MS-B86bl run on Ta₂CSb₂ in No. 166, nanosheet, thickness of 2 layers (remark: doubtful) finished: work function = 4.4 eV